First-principles data

Formula & Space group & System & Method & Remark & Result \\
\hline
trigonal Al$_3$Ni$_2$ & P-3m1 & vacancy-mediated migration of Sc, on the Al sublattice, in a pair with one Al vacancy & PBEsol on r2SCAN geometries & not checked against measurements; an upper bound; activation energies built on it missed their lab check & barrier to migration parallel to the (001) plane 1.37 eV; upper-bound activation energy for migration in three dimensions 1.75 eV; maximum saddle-point energy of the dopant-moving jumps, with the lowest dopant–vacancy pair as zero 0.29 eV \\
cubic BAs & F-43m & migration of the La$_{B}$–V$_{B}$ pair, path: the lowest for long-range travel, charge -3 & HSE06 & not checked against measurements & migration barrier 3.30 eV; volume of migration, defined as +∂E$_m$/∂p -2.0 Å³; strain derivative of the migration barrier for biaxial strain in the (001) plane (tensile positive), minimum over orientations -13 meV/%; maximum ∂E$_m$/∂ε$_{biax}$ over orientations, (001) plane, tensile strain positive 74 meV/%; minimum strain derivative of the migration barrier over orientations, uniaxial stress along [110] (tensile strain positive) -32 meV/%; max. dE_m/dε over orientations (uniaxial stress ∥ [110], tensile ε > 0) 52 meV/% \\
diffusion of the pair of substitutional C and a vacancy on Si sites along the (011) twin boundary in MnP-type NiSi & - & - & r²SCAN & not checked against measurements & [100] migration barrier 1.49 eV; [01-1] migration barrier 1.39 eV; migration barrier along the easiest direction, referenced to bulk 0.55 eV; migration barrier in the easiest direction minus the bulk's, plus the segregation energy -0.17 eV \\
cubic Al$_2$Au & Fm-3m & vacancy-mediated migration of Hf, on the Al sublattice, in a pair with one Al vacancy & RPBE on r2SCAN geometries & not checked against measurements; activation energies built on it missed their lab check & E$_m$ (3D) 0.78 eV; maximum saddle-point energy of the dopant-moving jumps, with the lowest dopant–vacancy pair as zero 0.65 eV \\
hexagonal NbN & P-6m2 & Mn$_{i}$ migration & RPBE on r2SCAN geometries & not checked against measurements & E$_m$ (3D) 2.70 eV; formation energy of the highest transition state for Mn migration, referenced to bulk Mn 9.26 eV \\
hexagonal ZrB$_2$ & P6/mmm & In$_{i}$ migration & optB86b-vdW on r2SCAN geometries & not checked against measurements; a lower path may be missing & barrier to migration parallel to the (001) plane 4.08 eV \\
hexagonal TaB$_2$ & P6/mmm & Ru$_{i}$ migration & PBEsol on r2SCAN geometries & not checked against measurements & barrier to migration parallel to the (001) plane 3.83 eV; upper-bound activation energy for migration in three dimensions 4.04 eV; formation energy of the highest transition state for Ru migration, referenced to bulk Ru 10.35 eV; ΔE (true interstitial − most stable form, on a host atom's site) 3.64 eV; activation energy for migration as a true interstitial, with no stop on a host atom's site 0.19 eV \\
cubic AlSc & Pm-3m & vacancy-mediated migration of Ir, on the Sc sublattice, in a pair with one Sc vacancy & PBEsol on r2SCAN geometries & not checked against measurements; a lower resting form in this method isn't counted; activation energies built on it missed their lab check & E$_m$ (3D) 1.33 eV; maximum saddle-point energy of the dopant-moving jumps, with the lowest dopant–vacancy pair as zero 1.33 eV \\
single Al vacancy at the mixed Al/Ru-terminated Ru$_2$Al$_3$(110) surface (Os$_2$Al$_3$ type) & - & bulk-terminated surface & PBEsol & the same calculation in r2SCAN missed its lab check on pure metals' adatoms; its lowest form is Ru vacancy plus Ru on Al's site; this ideal face wouldn't be stable in equilibrium; uses lower magnetic states in which it wasn't relaxed & energy barrier to migration parallel to [-110] 0.79 eV; E$_a$ of diffusion ∥ [-110], formation energy included, stoichiometric crystal at 300 °C 2.39 eV; migration barrier along [-110] relative to the lowest metastable state on the path 0.38 eV; E$_m$ (⊥ [-110]) 1.60 eV; Q$_⊥$ (E$_f$ + E$_m$) for diffusion perpendicular to [-110], stoichiometric crystal at 300 °C 3.21 eV; migration energy barrier E$_m$ across [-110] with respect to the path's lowest metastable configuration 1.19 eV \\
tetragonal TaTiN$_2$ & I4$_1$/amd & Mg$_{i}$ migration, chemically ordered alloy & RPBE on r2SCAN geometries & not checked against measurements; a lower, disordered structure isn't counted & migration barrier E$_m$ (∥ [010]) 1.35 eV; E$_m$ (3D) 1.51 eV; formation energy of the highest transition state for Mg migration, referenced to bulk Mg 8.84 eV; ΔE (true interstitial − most stable form, on a host atom's site) 0.88 eV; activation energy for migration as a true interstitial, with no stop on a host atom's site 0.63 eV \\
diffusion of the pair of substitutional Cl and a vacancy on Si sites in bulk tetragonal WSi2 & - & - & RPBE & the same calculation in r2SCAN missed its lab check & migration energy 1.36 eV \\
tetragonal W$_2$N & I4$_1$/amd & Mn$_{i}$ migration & optB86b-vdW on r2SCAN geometries & not checked against measurements; the host's order may not be its lowest & E$_m$ (3D) 1.04 eV; formation energy of the highest transition state for Mn migration, referenced to bulk Mn 5.48 eV \\
hexagonal TaSi$_2$ & P6$_2$22 & interstitial vanadium diffusion & PBEsol on r2SCAN geometries & not checked against measurements & E$_m$ (3D) 1.45 eV; formation energy of the highest transition state for V migration, referenced to bulk V 5.16 eV \\
argutite (GeO$_2$) & - & Cu$_{i}$ migration, path: the lowest for long-range travel along one line, charge +1 & HSE06 & not checked against measurements & migration barrier 0.10 eV \\
TiN & Fm-3m & K migration by the vacancy mechanism, on Ti's site, paired with a vacancy of Ti & r²SCAN & not checked against measurements; activation energies built on it missed their lab check & E$_m$ (3D) 3.58 eV; maximum saddle-point energy of the dopant-moving jumps, with the lowest dopant–vacancy pair as zero 2.12 eV \\
tetragonal Mo$_2$N & I4$_1$/amd & Na$_{i}$ migration & r²SCAN & not checked against measurements; the host's order may not be its lowest; the perfect host can distort, which makes this less sure; the ideal crystal is unstable in this method & E$_m$ (3D) 0.73 eV; formation energy of the highest transition state for Na migration, referenced to bulk Na 7.00 eV \\
cubic HfC & Fm-3m & vacancy-mediated migration of Y, on the Hf sublattice, in a pair with one Hf vacancy & RPBE on r2SCAN geometries & not checked against measurements; a lower path may be missing; activation energies built on it missed their lab check & E$_m$ (3D) 4.98 eV; maximum saddle-point energy of the dopant-moving jumps, with the lowest dopant–vacancy pair as zero 3.55 eV \\
cubic TaC & Fm-3m & vacancy-mediated migration of Bi, on the C sublattice, in a pair with one C vacancy & r²SCAN & not checked against measurements; activation energies built on it missed their lab check & E$_m$ (3D) 4.00 eV; maximum saddle-point energy of the dopant-moving jumps, with the lowest dopant–vacancy pair as zero 3.80 eV \\
orthorhombic Ni$_2$Si & Pnma & Ti$_{i}$ migration, lattice parameters b < a < c & r²SCAN & not checked against measurements; the whole cell distorts, so it may depend on the cell's size & migration barrier E$_m$ (∥ [010]) 1.45 eV; E$_m$ (3D) 1.97 eV; formation energy of the highest transition state for Ti migration, referenced to bulk Ti 4.34 eV \\
diffusion of the interstitial C along the (101)[010] symmetric tilt grain boundary in θ-CuAl2 & - & - & RPBE & not checked against measurements; a lower structure of the clean boundary exists & [010] migration barrier 1.85 eV; [-101] migration barrier 1.85 eV; migration barrier along the easiest direction, referenced to bulk 1.08 eV; migration barrier in the easiest direction minus the bulk's, plus the segregation energy 0.46 eV \\
hexagonal NbSi$_2$ & P6$_2$22 & vacancy-mediated migration of Ni, on the Nb sublattice, in a pair with one Nb vacancy & PBEsol on r2SCAN geometries & not checked against measurements; an upper bound; activation energies built on it missed their lab check & migration barrier E$_m$ (∥ [001]) 4.61 eV; upper-bound activation energy for migration in three dimensions 4.77 eV; maximum saddle-point energy of the dopant-moving jumps, with the lowest dopant–vacancy pair as zero 2.65 eV \\
diffusion of the interstitial F in bulk CsCl-type RhAl & - & - & PBEsol & not checked against measurements & migration energy 0.50 eV \\
orthorhombic RhSi & Pnma & Ga$_{i}$ migration, lattice parameters b < a < c & PBEsol on r2SCAN geometries & not checked against measurements & migration barrier E$_m$ (∥ [010]) 0.56 eV; barrier to migration parallel to the (100) plane 0.96 eV; E$_m$ (3D) 1.74 eV; formation energy of the highest transition state for Ga migration, referenced to bulk Ga 3.06 eV; ΔE (true interstitial − most stable form, on a host atom's site) 0.51 eV; activation energy for migration as a true interstitial, with no stop on a host atom's site 1.68 eV \\
hexagonal Ti$_3$SiC$_2$ & P6$_3$/mmc & Mn$_{i}$ migration & PBEsol on r2SCAN geometries & not checked against measurements & barrier to migration parallel to the (001) plane 0.89 eV; upper-bound activation energy for migration in three dimensions 5.60 eV; formation energy of the highest transition state for Mn migration, referenced to bulk Mn 2.24 eV \\